DFT results

- chalcopyrite zinc silicon nitride, biaxial ε_∥ = +2%, (110) plane: mBEEF energy relative to the unstrained cell 11.92 meV/atom, mean in-plane stress, positive in tension 8.787 GPa
- silicon dioxide (SiO₂) in C2, uniaxially strained by +1.5% along [100], zero transverse strain: DFT (PBEsol) energy relative to the unstrained cell 1.070 meV/atom, uniaxial stress, positive in tension 1.353 GPa
- Hf₄RhZn in P4/mmm, biaxial ε_∥ = +3%, (001) plane: MACE-MPA-0 (machine-learned potential) energy relative to the unstrained cell 15.90 meV/atom, mean in-plane stress, positive in tension 4.623 GPa
- Ge₂S₃Se in Pm, biaxial ε_∥ = +1%, (100) plane: DFT-LDA energy relative to the unstrained cell 2.151 meV/atom, mean in-plane stress, positive in tension 1.768 GPa
- In₂CdF₄ in I4/mmm, biaxial ε_∥ = +1.2%, (001) plane: DFT-LDA energy relative to the unstrained cell 1.677 meV/atom, mean in-plane stress, positive in tension 1.426 GPa
- HfSn₂O₆ in P3̄1m, uniaxial strain ε = +2.4% along [0001]: DFT (r2SCAN) energy relative to the unstrained cell 3.556 meV/atom, uniaxial stress, positive in tension 3.985 GPa
- Cd₂STe in P4̄m2, uniaxial strain ε = +2.4% along [100]: Stillinger-Weber (force field) energy relative to the unstrained cell 3.245 meV/atom, uniaxial stress, positive in tension 1.518 GPa
- antimony(V) oxide (Sb₂O₅) in Fdd2, biaxial ε_∥ = +1%, (001) plane: PET-OMAD-S (machine-learned potential) energy relative to the unstrained cell 0.780 meV/atom, mean in-plane stress, positive in tension 0.856 GPa
- NaLuO₂ in P6₃/mmc, uniaxial strain ε = -1% along [11̄00]: PET-OMAD-S (machine-learned potential) energy relative to the unstrained cell 1.094 meV/atom, uniaxial stress, positive in tension -2.802 GPa
- Zn₂SSe in P3m1, uniaxial strain ε = +1.5% along [0001]: DFT-LDA energy relative to the unstrained cell 1.609 meV/atom, uniaxial stress, positive in tension 1.938 GPa
- BeHgS₂ in Cm, biaxial ε_∥ = -0.75%, (001) plane: DFT (PBEsol) energy relative to the unstrained cell 0.712 meV/atom, mean in-plane stress, positive in tension -0.812 GPa
- GaAl₂P₃ in I4̄m2, uniaxial strain ε = +1.2% along [001]: DFT (PBEsol) energy relative to the unstrained cell 0.780 meV/atom, uniaxial stress, positive in tension 1.077 GPa
- CaGaAlSe₂S₂ in P2₁, biaxial ε_∥ = +0.8%, (010) plane: DFT (PBEsol) energy relative to the unstrained cell 1.040 meV/atom, mean in-plane stress, positive in tension 0.856 GPa
- TiSiC₂ in P6₃mc, biaxial ε_∥ = -3%, (101̄0) plane: MACE-MPA-0 (machine-learned potential) energy relative to the unstrained cell 15.47 meV/atom, mean in-plane stress, positive in tension -7.897 GPa
- Cs3PS3 in R3m, +1.5% uniaxial strain along [1-100]: DFT-LDA energy relative to the unstrained cell 0.367 meV/atom, uniaxial stress, positive in tension 0.301 GPa
- zincblende SiGe, biaxial ε_∥ = +0.5%, (111) plane: DFT (PBEsol) energy relative to the unstrained cell 0.635 meV/atom, mean in-plane stress, positive in tension 0.957 GPa